Simulation summary

monoclinic KLaGeSe4 (P2_1), neutral missing Se atom (V_{Se}) (site 2 of 4), 28-atom cell, from the pure elements by r2SCAN meta-GGA -> formation energy E_f 1.55 eV
tetragonal Hf3Au5 (P4/mmm), neutral missing Au atom (V_{Au}) (site 3 of 3), 32-atom cell, Au-rich by DFT-LDA (remark: doubtful: it includes the strain energy of another functional's geometry) -> formation energy E_f 2.38 eV
hexagonal HfCr3Ge2 (P6_3/mmc), neutral C interstitial defect (C_{i}), 36-atom cell, from the pure elements by r2SCAN meta-GGA (remark: doubtful) -> formation energy E_f 1.33 eV
triclinic CsH2N (P1), neutral H self-interstitial (H_{i}), 52-atom cell, from the pure elements by r2SCAN meta-GGA -> formation energy E_f 0.67 eV
hexagonal CaHfCu4Al2 (P-6m2), neutral Ca-on-Hf antisite (Ca_{Hf}), 32-atom cell, from the pure elements by HSE06 hybrid DFT (remark: doubtful: it includes the strain energy of another functional's geometry) -> formation energy E_f 1.17 eV
Ti3Mo4RuN8 (Cm), neutral N vacancy (site 5 of 8), 32-atom cell, from the pure elements by HSE06 hybrid DFT (remark: doubtful: it includes the strain energy of another functional's geometry) -> formation energy E_f 2.95 eV
In2GaP3 (Pmn21), neutral P interstitial, 24-atom cell, from the pure elements by optB88-vdW (remark: doubtful: it includes the strain energy of another functional's geometry) -> formation energy E_f 3.03 eV
tetragonal Pt6AgIn (P4/mmm), neutral Pt-on-In antisite (Pt_{In}), 32-atom cell, from the pure elements by TM (remark: doubtful: it includes the strain energy of another functional's geometry) -> formation energy E_f 1.55 eV
monoclinic Ag3Zn3Al2 (C2/m), neutral Al-on-Ag antisite (Al_{Ag}) (14-fold site), 32-atom cell, from the pure elements by DFT-LDA (remark: doubtful: it includes the strain energy of another functional's geometry) -> formation energy E_f 0.38 eV
trigonal CaYPd8B2 (P-31m), neutral missing Pd atom (V_{Pd}) (12-fold site), 36-atom cell, from the pure elements by DFT-LDA (remark: doubtful: it includes the strain energy of another functional's geometry) -> formation energy E_f 2.00 eV
tetragonal La2Ag3Zn4In (P-4m2), neutral missing Ag atom (V_{Ag}) (4-fold site), 30-atom cell, from the pure elements by BLYP (remark: doubtful: it includes the strain energy of another functional's geometry) -> formation energy E_f 0.67 eV
tetragonal Ba2MgCu3As4 (P-4m2), neutral missing Cu atom (V_{Cu}) (4-fold site), 30-atom cell, from the pure elements by r2SCAN+rVV10+SOC (remark: doubtful: it includes the strain energy of another functional's geometry) -> formation energy E_f 0.47 eV